Computed values

Within r2SCAN on HSE06 geometries, an aluminum–tantalum defect pair (Al_Hf–Ta_Hf) in ordered Hf0.5Zr0.5O2 in No. 7 (polar orthorhombic phase, alternating Hf/Zr (001) layers, charge state -1, S = 1/2, approximately C1 symmetry) is found to have a total net spin on aluminum atoms of 0.00 electrons, a total net spin on hafnium atoms of 0.02 electrons, a total net spin on oxygen atoms of 0.23 electrons, a total net spin on tantalum atoms of 0.65 electrons and a total net spin on zirconium atoms of 0.11 electrons. Mg on Al's site next to a vacancy of Al in wurtzite AlN in P63mc (charge 0, spin 1, about Cs symmetry) was studied in DD-PBE0 on HSE06 geometries (remark: the ground state is unsure; may be spin-contaminated), where its total net spin on aluminum atoms equals 0.02 electrons, its total net spin on magnesium atoms equals 0.00 electrons and its total net spin on nitrogen atoms equals 1.98 electrons. Within hybrid DFT (HSE06), an aluminum–zirconium defect pair (Al_Hf–Zr_Hf) in monoclinic HfO2 in No. 14 (q = 0, S = 1/2, approximately C1 symmetry) (remark: a lower, rearranged state exists) is found to have a total net spin on aluminum atoms of -0.01 electrons, a total net spin on hafnium atoms of -0.02 electrons, a total net spin on oxygen atoms of 1.03 electrons and a total net spin on zirconium atoms of 0.00 electrons. A substitutional cobalt impurity at the aluminum site (Co_Al) in sapphire (Al2O3) (q = -1, S = 3/2, approximately C3 symmetry) was studied in PBEsol on HSE06 geometries, where its total net spin on aluminum atoms equals 0.02 electrons, its total net spin on cobalt atoms equals 2.56 electrons and its total net spin on oxygen atoms equals 0.43 electrons.